Calculated properties

Nb4N3 (space group #139), manganese diffusion by exchange with a vacancy, on Nb's site, paired with a vacancy of Nb by optB86b-vdW on r2SCAN geometries => Mn magnetic moment at the saddle point 2.37 μB
hafnium carbide (HfC) (space group #225), manganese diffusing interstitially by PBEsol on r2SCAN geometries => Mn magnetic moment at the saddle point 0 μB
Cu (space group Fm-3m), Mn-Si pair (Mn on Cu's site and Si on Cu's site), 108-site supercell, 2.60 Å apart, on lattice sites 2.53 Å apart, sharing 4 host neighbours by DFT (r2SCAN) => local magnetic moment on Mn 3.84 μB, local magnetic moment on Si 0.02 μB
ruthenium (Ru) (space group #194), solute Mn on the (0001) surface, unreconstructed, with the B step (close-packed, with a triangular microfacet), on the vicinal (01-19) surface with terraces 10.5 Å wide on average, between A and B steps in turn, one Mn per 8.1 Å of step, with Mn as an adatom on the terrace, in an hcp hollow by RPBE on rescaled PBEsol geometries => local magnetic moment on Mn 3.8 μB
molybdenum (Mo) (space group #229), Mn-N pair (Mn on Mo's site and interstitial N), 108-site supercell, 2.16 Å apart, sharing 4 host neighbours, N beside 5 Mo by DFT (r2SCAN) (remark: the functionals find different magnetic states; this functional magnetizes the host in some of these cells, perhaps spuriously) => local magnetic moment on Mn 3.52 μB, local magnetic moment on N 0.02 μB